Calculations on WMoCSi (space group P3m1) with MACE-MPA-0 (machine-learned potential) yield a mean atomic volume of 12.5 Å^3/atom.